Relaxed structures from a DFT study of Te on Sb's site at the Ga core of the 30° Shockley partial in GaSb (F-43m)

They can include metastable forms and reference structures, such as a clean host or a free molecule. Learned potentials proposed many of the starting structures, and made any amorphous part.

The defect in the dipole's cell (Ga288Sb287Te, net moment 0.3 μB), relaxed in r2SCAN:
576
Lattice="23.1983 -21.2788 1.0439 21.9976 21.2788 -0.9209 0 0 17.3492" pbc="T T T"
Sb 13.518 10.179 -0.388
Ga 31.07 11.07 -0.309
Sb 18.605 6.636 -0.194
Sb 26.124 6.624 -0.163
Ga 21.113 7.512 -0.159
Ga 28.614 7.511 -0.218
Sb 21.086 10.167 -0.173
Sb 28.589 10.16 -0.225
Ga 23.59 11.048 -0.168
Ga 16.042 11.053 -0.246
Sb 16.072 13.718 -0.219
Ga 26.091 14.589 -0.162
Sb 23.708 3.083 -0.075
Ga 18.673 3.982 -0.119
Ga 26.198 3.973 -0.104
Sb 23.593 13.703 -0.131
Ga 18.594 14.594 -0.142
Sb 26.12 17.244 -0.082
Sb 18.661 17.253 -0.052
Ga 21.181 18.153 -0.025
Ga 16.462 0.449 0.065
Ga 23.829 0.43 0.053
Sb 14.019 -0.484 0.16
Ga 14.039 -3.144 0.312
Ga 29.067 -3.101 0.262
Sb 34.232 -3.88 0.434
Ga 11.61 -6.823 0.504
Ga 34.212 -6.568 0.535
Sb 11.628 -4.212 0.513
Sb 9.079 -7.58 0.642
Ga 6.608 -3.131 0.775
Ga 36.776 -3.048 0.937
Sb 6.649 -0.456 0.935
Ga 4.212 0.479 1.045
Sb 44.596 -0.459 1.179
Ga 42.122 0.445 1.247
Sb 4.562 3.119 1.294
Sb 36.94 -0.401 1.416
Ga 7.118 3.986 1.363
Sb 7.18 6.647 1.471
Ga 37.324 4.072 1.63
Sb 37.36 6.705 1.665
Ga 9.717 7.499 1.688
Sb 12.363 3.041 1.836
Sb 34.85 3.208 1.838
Ga 32.348 7.576 1.816
Sb 32.34 10.211 1.83
Ga 12.256 11.095 1.753
Sb 14.811 6.633 1.866
Sb 29.88 6.639 1.937
Sb 17.312 10.175 1.936
Sb 10.366 -0.673 2.01
Ga 14.867 3.973 1.96
Ga 29.937 3.987 2.014
Sb 22.372 6.624 2.018
Ga 17.328 7.516 1.96
Ga 24.871 7.506 2.009
Sb 24.84 10.159 1.997
Ga 27.336 11.04 1.954
Ga 19.826 11.052 1.993
Sb 19.841 13.71 2.03
Sb 27.331 13.69 1.986
Ga 22.35 14.596 2.049
Sb 32.519 -0.443 2.133
Sb 19.944 3.09 2.073
Sb 27.459 3.086 2.066
Ga 22.444 3.971 2.082
Sb 22.402 17.253 2.137
Ga 24.908 18.151 2.115
Sb 25.132 -0.457 2.21
Ga 20.099 0.442 2.246
Ga 27.622 0.433 2.167
Ga 22.761 -17.265 2.338
Sb 17.612 -0.45 2.294
Ga 12.737 0.438 2.276
Sb 20.255 -18.168 2.375
Sb 22.833 -14.611 2.424
Ga 25.346 -13.726 2.434
Ga 22.834 -6.641 2.438
Sb 22.772 -3.988 2.369
Ga 17.756 -3.102 2.399
Ga 25.274 -3.108 2.373
Ga 17.857 -13.7 2.495
Sb 17.857 -11.054 2.521
Sb 25.37 -11.069 2.467
Ga 20.356 -10.173 2.47
Ga 27.886 -10.19 2.514
Sb 20.332 -7.522 2.455
Sb 27.878 -7.531 2.489
Ga 15.316 -6.659 2.54
Sb 15.275 -4.007 2.489
Sb 30.352 -3.983 2.474
Ga 32.862 -3.064 2.531
Ga 30.394 -6.643 2.572
Ga 10.337 -3.26 2.62
Sb 32.943 -11.099 2.679
Ga 12.849 -10.214 2.665
Sb 12.836 -7.574 2.696
Sb 35.479 -7.503 2.739
Ga 34.81 0.688 2.665
Ga 7.824 -6.713 2.829
Sb 7.842 -4.072 2.889
Ga 38.011 -6.658 2.984
Ga 8.107 0.453 2.994
Sb 38.07 -3.997 3.076
Ga 40.616 -3.13 3.171
Sb 3.049 -0.46 3.218
Ga 0.576 0.454 3.284
Sb 40.892 -0.474 3.401
Ga 38.428 0.392 3.508
Sb 8.427 3.069 3.517
Sb 38.541 3.084 3.733
Ga 10.996 3.881 3.929
Sb 10.994 6.572 3.889
Ga 36.11 7.57 3.851
Sb 13.518 10.178 3.95
Ga 33.617 4.174 3.989
Sb 33.591 6.78 3.983
Ga 13.513 7.499 4.008
Ga 31.089 11.059 4.026
Sb 18.598 6.629 4.146
Ga 28.628 7.522 4.115
Sb 28.596 10.171 4.111
Ga 16.039 11.059 4.094
Sb 16.062 13.726 4.125
Sb 16.154 3.089 4.172
Sb 31.206 3.089 4.156
Ga 18.667 3.973 4.223
Ga 26.201 3.972 4.231
Sb 26.138 6.625 4.172
Ga 21.108 7.509 4.18
Sb 21.087 10.165 4.163
Ga 23.592 11.05 4.17
Sb 23.604 13.707 4.204
Ga 18.585 14.595 4.203
Ga 26.107 14.595 4.174
Ga 31.271 0.407 4.308
Sb 23.713 3.085 4.259
Sb 18.642 17.254 4.3
Sb 26.157 17.253 4.251
Ga 21.16 18.151 4.321
Sb 21.396 -0.452 4.399
Sb 28.804 -0.459 4.389
Ga 16.295 0.445 4.434
Ga 23.881 0.435 4.374
Sb 23.991 -18.162 4.5
Ga 26.515 -17.263 4.514
Ga 21.512 -3.103 4.53
Ga 19.022 -17.268 4.567
Sb 19.086 -14.612 4.643
Sb 26.594 -14.607 4.606
Ga 21.587 -13.722 4.603
Sb 21.601 -11.066 4.635
Ga 24.109 -10.184 4.632
Sb 24.09 -7.529 4.616
Ga 26.601 -6.653 4.643
Ga 19.079 -6.642 4.627
Sb 19.021 -3.991 4.564
Sb 26.543 -3.998 4.564
Ga 29.048 -3.104 4.606
Sb 13.796 -0.479 4.554
Ga 29.12 -13.728 4.674
Sb 29.157 -11.064 4.696
Ga 16.608 -10.176 4.702
Sb 16.586 -7.53 4.693
Ga 14.012 -3.125 4.654
Sb 14.121 -11.079 4.797
Ga 31.683 -10.182 4.822
Sb 31.699 -7.504 4.765
Sb 34.249 -3.884 4.766
Ga 11.547 -6.648 4.851
Ga 34.219 -6.57 4.869
Sb 11.524 -3.98 4.866
Sb 9.073 -7.574 4.981
Ga 6.668 -3.144 5.106
Ga 36.816 -3.086 5.249
Sb 6.915 -0.479 5.211
Ga 34.899 0.697 5.179
Ga 4.415 0.452 5.335
Sb 44.511 -0.46 5.552
Ga 42.035 0.448 5.633
Sb 4.588 3.109 5.62
Sb 37.183 -0.465 5.69
Ga 7.131 3.978 5.682
Sb 7.191 6.642 5.796
Ga 37.343 4.068 5.913
Sb 37.367 6.703 5.99
Ga 9.724 7.498 6.019
Sb 34.876 3.198 6.071
Ga 12.256 11.096 6.091
Sb 12.324 3.024 6.19
Sb 14.799 6.618 6.208
Ga 32.347 7.58 6.183
Sb 32.34 10.214 6.187
Ga 14.846 3.952 6.306
Ga 29.931 3.989 6.3
Sb 29.877 6.642 6.275
Ga 17.318 7.506 6.298
Ga 24.875 7.504 6.34
Sb 17.309 10.168 6.271
Sb 24.84 10.156 6.333
Ga 19.825 11.046 6.329
Ga 27.337 11.034 6.293
Sb 27.326 13.683 6.331
Sb 32.744 -0.383 6.404
Sb 19.952 3.091 6.408
Sb 27.454 3.087 6.406
Ga 22.45 3.971 6.419
Sb 22.376 6.624 6.353
Sb 19.846 13.704 6.363
Ga 22.355 14.595 6.381
Ga 24.919 18.157 6.438
Ga 20.125 0.442 6.542
Ga 27.572 0.433 6.548
Sb 22.413 17.252 6.463
Sb 17.646 -0.455 6.565
Sb 25.096 -0.46 6.578
Sb 20.246 -18.166 6.72
Ga 22.754 -17.264 6.683
Sb 22.768 -3.99 6.713
Ga 17.759 -3.106 6.723
Ga 25.268 -3.111 6.714
Sb 22.828 -14.609 6.764
Ga 17.859 -13.699 6.824
Ga 25.34 -13.718 6.774
Sb 25.371 -11.061 6.804
Ga 20.356 -10.173 6.81
Sb 20.329 -7.522 6.799
Sb 27.888 -7.52 6.825
Ga 22.831 -6.643 6.78
Sb 15.279 -4.012 6.808
Sb 30.376 -3.96 6.803
Ga 32.889 -3.02 6.849
Ga 12.573 0.424 6.775
Sb 17.858 -11.053 6.86
Ga 27.889 -10.181 6.853
Ga 15.323 -6.662 6.865
Ga 30.408 -6.627 6.904
Sb 32.944 -11.101 7.016
Ga 12.848 -10.217 6.963
Sb 12.84 -7.58 6.961
Sb 35.474 -7.503 7.08
Ga 10.306 -3.256 7.144
Ga 7.819 -6.726 7.175
Ga 38.002 -6.653 7.335
Sb 7.818 -4.087 7.263
Sb 38.048 -3.988 7.441
Ga 40.59 -3.119 7.522
Sb 3.106 -0.452 7.478
Ga 7.935 0.478 7.5
Ga 0.631 0.456 7.561
Sb 10.29 -0.666 7.758
Sb 40.769 -0.454 7.795
Ga 38.285 0.484 7.937
Sb 8.389 3.089 7.873
Sb 38.514 3.142 8.075
Sb 10.985 6.579 8.231
Ga 36.109 7.575 8.174
Ga 10.975 3.892 8.278
Ga 33.627 4.021 8.281
Sb 33.626 6.673 8.303
Ga 13.507 7.501 8.346
Sb 13.518 10.179 8.286
Ga 16.042 11.053 8.429
Ga 31.074 11.063 8.366
Ga 31.4 0.477 8.543
Sb 16.172 3.086 8.506
Sb 31.171 3.12 8.477
Sb 18.605 6.636 8.481
Sb 26.128 6.624 8.513
Ga 21.113 7.512 8.515
Ga 28.62 7.507 8.452
Sb 21.086 10.166 8.501
Sb 28.591 10.156 8.45
Ga 23.59 11.047 8.506
Sb 16.072 13.718 8.457
Sb 23.593 13.703 8.544
Ga 18.594 14.594 8.533
Ga 26.091 14.589 8.512
Sb 23.713 3.083 8.601
Ga 18.673 3.982 8.556
Ga 26.204 3.972 8.571
Sb 26.121 17.244 8.592
Sb 18.661 17.252 8.621
Ga 21.182 18.153 8.65
Sb 28.912 -0.45 8.685
Ga 16.462 0.449 8.74
Ga 23.829 0.431 8.728
Sb 24.005 -18.162 8.831
Ga 26.527 -17.265 8.842
Sb 14.019 -0.484 8.835
Sb 21.341 -0.452 8.75
Ga 19.021 -17.264 8.91
Sb 26.6 -14.609 8.934
Ga 21.585 -13.72 8.942
Sb 19.005 -3.988 8.904
Sb 26.555 -3.988 8.899
Ga 21.499 -3.103 8.869
Ga 29.065 -3.101 8.935
Sb 19.082 -14.608 8.98
Ga 29.128 -13.738 9.004
Sb 21.605 -11.065 8.972
Sb 29.158 -11.071 9.031
Ga 16.596 -10.18 9.037
Ga 24.112 -10.181 8.971
Sb 16.569 -7.531 9.033
Sb 24.099 -7.525 8.952
Ga 19.064 -6.641 8.966
Ga 26.61 -6.645 8.978
Ga 14.039 -3.144 8.987
Sb 14.097 -11.058 9.132
Sb 31.693 -7.505 9.103
Sb 34.228 -3.882 9.103
Ga 31.682 -10.184 9.158
Ga 11.61 -6.823 9.179
Ga 34.211 -6.569 9.209
Sb 11.628 -4.212 9.188
Sb 9.08 -7.584 9.319
Ga 6.608 -3.131 9.45
Ga 36.77 -3.051 9.606
Sb 6.649 -0.455 9.61
Ga 4.213 0.479 9.72
Sb 44.597 -0.459 9.854
Ga 42.123 0.446 9.917
Sb 4.562 3.119 9.968
Ga 7.118 3.986 10.038
Sb 36.947 -0.399 10.081
Sb 7.18 6.647 10.146
Ga 37.33 4.071 10.279
Sb 37.36 6.705 10.323
Ga 9.717 7.499 10.363
Ga 12.257 11.095 10.428
Sb 12.363 3.041 10.51
Sb 34.846 3.221 10.477
Sb 14.811 6.633 10.54
Ga 32.358 7.561 10.473
Sb 32.344 10.2 10.506
Ga 14.866 3.973 10.634
Sb 29.885 6.638 10.612
Ga 17.327 7.515 10.635
Sb 17.312 10.175 10.611
Ga 27.337 11.04 10.626
Sb 10.367 -0.673 10.685
Sb 19.944 3.09 10.747
Sb 27.468 3.087 10.743
Ga 29.949 3.985 10.674
Sb 22.372 6.624 10.692
Ga 24.871 7.506 10.681
Sb 24.84 10.159 10.671
Ga 19.826 11.052 10.668
Sb 19.841 13.711 10.705
Sb 27.331 13.689 10.66
Ga 22.35 14.596 10.723
Sb 32.515 -0.445 10.795
Ga 27.623 0.433 10.838
Ga 22.443 3.971 10.756
Sb 22.403 17.253 10.812
Ga 24.908 18.151 10.789
Sb 25.133 -0.456 10.885
Ga 20.098 0.442 10.921
Ga 22.764 -17.265 11.017
Sb 22.772 -3.988 11.044
Ga 25.275 -3.108 11.047
Sb 17.612 -0.45 10.969
Ga 12.737 0.438 10.95
Sb 20.259 -18.168 11.051
Sb 22.834 -14.611 11.098
Ga 25.346 -13.726 11.109
Sb 25.37 -11.068 11.141
Ga 20.356 -10.173 11.144
Sb 20.332 -7.522 11.13
Ga 22.834 -6.641 11.112
Sb 30.352 -3.982 11.147
Ga 17.756 -3.103 11.074
Ga 17.857 -13.7 11.164
Sb 17.856 -11.054 11.193
Ga 27.886 -10.19 11.188
Sb 27.879 -7.53 11.163
Ga 15.316 -6.66 11.214
Ga 30.395 -6.643 11.246
Sb 15.275 -4.008 11.163
Ga 32.863 -3.065 11.202
Ga 12.849 -10.215 11.334
Ga 10.337 -3.26 11.294
Ga 34.806 0.709 11.274
Sb 32.943 -11.099 11.354
Sb 12.835 -7.576 11.371
Sb 35.48 -7.503 11.413
Ga 7.824 -6.712 11.503
Sb 7.842 -4.072 11.564
Ga 38.011 -6.656 11.659
Sb 38.068 -3.992 11.749
Ga 8.107 0.453 11.669
Ga 40.617 -3.132 11.844
Sb 3.049 -0.46 11.893
Ga 0.577 0.454 11.958
Sb 40.898 -0.476 12.073
Ga 38.432 0.378 12.178
Sb 8.428 3.069 12.192
Sb 38.539 3.073 12.385
Ga 36.119 7.573 12.507
Ga 10.997 3.881 12.604
Ga 33.58 4.184 12.586
Sb 10.994 6.572 12.563
Sb 13.518 10.178 12.625
Sb 33.598 6.789 12.667
Ga 13.514 7.499 12.682
Ga 31.089 11.06 12.695
Sb 16.153 3.089 12.846
Sb 31.197 3.075 12.839
Sb 18.598 6.629 12.82
Sb 26.136 6.626 12.846
Ga 28.625 7.524 12.782
Sb 21.086 10.165 12.838
Sb 28.595 10.172 12.785
Ga 16.039 11.059 12.768
Ga 23.591 11.05 12.843
Sb 16.062 13.726 12.798
Ga 26.107 14.595 12.848
Sb 23.713 3.085 12.933
Ga 18.666 3.973 12.897
Ga 26.201 3.972 12.902
Ga 21.107 7.509 12.853
Sb 23.604 13.707 12.878
Ga 18.585 14.595 12.877
Sb 26.157 17.254 12.925
Ga 23.88 0.435 13.048
Ga 31.274 0.391 12.979
Sb 18.642 17.253 12.974
Ga 21.16 18.151 12.995
Sb 21.396 -0.452 13.074
Sb 28.802 -0.46 13.062
Ga 16.294 0.445 13.109
Sb 23.995 -18.162 13.177
Ga 19.027 -17.267 13.243
Ga 26.518 -17.263 13.19
Sb 19.02 -3.992 13.239
Sb 26.544 -3.998 13.239
Ga 21.512 -3.104 13.204
Sb 13.796 -0.479 13.228
Sb 19.085 -14.612 13.313
Sb 26.595 -14.607 13.281
Ga 21.589 -13.722 13.277
Ga 29.121 -13.728 13.349
Sb 21.601 -11.066 13.309
Ga 24.109 -10.184 13.307
Sb 24.091 -7.529 13.29
Ga 26.602 -6.653 13.317
Ga 19.079 -6.644 13.301
Ga 14.012 -3.125 13.328
Ga 29.05 -3.106 13.28
Sb 29.158 -11.063 13.371
Ga 16.61 -10.178 13.374
Sb 16.585 -7.531 13.367
Sb 31.699 -7.503 13.439
Sb 34.248 -3.885 13.439
Sb 14.121 -11.077 13.469
Ga 31.684 -10.181 13.497
Ga 11.547 -6.648 13.525
Ga 34.221 -6.573 13.544
Sb 11.524 -3.98 13.54
Sb 9.072 -7.573 13.654
Ga 6.668 -3.143 13.78
Ga 34.898 0.633 13.788
Ga 36.813 -3.089 13.924
Sb 6.915 -0.479 13.886
Ga 4.416 0.452 14.01
Sb 44.511 -0.46 14.227
Ga 42.035 0.447 14.308
Sb 4.59 3.109 14.296
Sb 37.2 -0.461 14.373
Ga 7.133 3.978 14.358
Sb 7.191 6.643 14.471
Ga 37.427 4.087 14.583
Sb 37.356 6.718 14.663
Ga 9.724 7.498 14.694
Te 34.872 3.22 14.756
Ga 12.256 11.095 14.766
Sb 12.324 3.024 14.865
Sb 14.799 6.618 14.883
Ga 32.333 7.59 14.854
Sb 17.309 10.168 14.945
Sb 32.338 10.222 14.86
Ga 14.846 3.951 14.98
Ga 29.922 3.998 14.974
Sb 22.375 6.624 15.027
Sb 29.869 6.648 14.95
Ga 17.318 7.506 14.973
Ga 24.873 7.505 15.014
Sb 24.839 10.157 15.007
Ga 19.825 11.046 15.004
Ga 27.335 11.036 14.966
Sb 19.846 13.704 15.037
Sb 27.325 13.684 15.005
Sb 32.745 -0.371 15.085
Sb 19.95 3.091 15.082
Sb 27.45 3.086 15.079
Ga 22.448 3.972 15.092
Ga 22.355 14.594 15.055
Sb 22.413 17.252 15.138
Ga 24.919 18.157 15.112
Sb 17.645 -0.455 15.239
Ga 20.125 0.442 15.216
Ga 27.573 0.432 15.223
Sb 25.096 -0.46 15.252
Sb 20.247 -18.167 15.395
Ga 22.757 -17.263 15.358
Sb 22.829 -14.608 15.438
Ga 25.342 -13.716 15.449
Sb 22.767 -3.991 15.387
Ga 17.759 -3.107 15.397
Ga 25.268 -3.112 15.389
Ga 12.573 0.425 15.449
Ga 17.865 -13.705 15.499
Sb 17.854 -11.056 15.534
Sb 25.372 -11.059 15.478
Ga 20.355 -10.177 15.485
Ga 27.891 -10.179 15.528
Sb 20.327 -7.524 15.474
Sb 27.892 -7.516 15.5
Ga 15.323 -6.663 15.539
Ga 22.83 -6.645 15.454
Sb 15.278 -4.012 15.483
Sb 30.382 -3.953 15.478
Ga 32.901 -3.017 15.528
Ga 12.849 -10.217 15.637
Sb 12.84 -7.58 15.636
Ga 30.412 -6.622 15.58
Sb 32.944 -11.101 15.691
Sb 35.474 -7.503 15.756
Ga 7.818 -6.724 15.848
Ga 10.306 -3.256 15.819
Sb 7.818 -4.085 15.937
Ga 38.003 -6.653 16.008
Sb 38.047 -3.987 16.117
Ga 40.59 -3.12 16.196
Sb 3.106 -0.452 16.153
Ga 0.631 0.456 16.236
Ga 7.935 0.478 16.174
Sb 10.291 -0.666 16.432
Sb 40.771 -0.455 16.471
Sb 8.39 3.089 16.548
Ga 38.286 0.473 16.634
Sb 38.505 3.133 16.772
Sb 10.985 6.579 16.905
Ga 36.123 7.581 16.868
Ga 10.975 3.892 16.954
Sb 33.626 6.714 16.977
Ga 13.508 7.501 17.021
Ga 33.572 4.081 17.084
Ga 31.403 0.468 17.24
Sb 16.172 3.086 17.181
Sb 31.146 3.11 17.151
Sb 21.341 -0.452 17.424
Sb 28.91 -0.45 17.36
Sb 24.006 -18.162 17.505
Ga 26.528 -17.265 17.516
Ga 21.499 -3.103 17.543
Ga 19.019 -17.262 17.581
Sb 26.601 -14.608 17.609
Ga 21.586 -13.721 17.617
Sb 21.605 -11.065 17.648
Ga 24.113 -10.181 17.646
Sb 24.099 -7.525 17.627
Ga 19.065 -6.641 17.641
Sb 19.005 -3.988 17.578
Sb 26.556 -3.988 17.573
Sb 19.081 -14.608 17.659
Ga 29.128 -13.737 17.679
Sb 29.159 -11.07 17.706
Ga 16.599 -10.18 17.714
Sb 16.57 -7.531 17.708
Ga 26.61 -6.645 17.652
Sb 14.098 -11.053 17.808
Ga 31.682 -10.183 17.832
Sb 31.694 -7.504 17.778
